We ran DFT (r2SCAN) on YTaN2 (#194) and found that its energy of formation is -1.64 eV per atom.

We ran DFT (r2SCAN) on CaPdBi (#216) and found that its volume is 25.6 Å³ per atom.

We ran DFT (LDA) on LiAcCl4 (I41/a) and found that its depth of absorption at 30.4 nm by TDDFT is 153.5 nm, its depth of absorption at 58.4 nm by TDDFT is 8.7 nm, its reflectance at 30.4 nm by TDDFT is 0.38 %, its reflectance at 58.4 nm by TDDFT is 9.4 % and its depth of absorption at 30.4 nm over that at 58.4 nm is 17.6.

When OsHgZn2 (I4/mmm) is calculated with DFT-PBEsol, the volume is 14.9 Å³ per atom.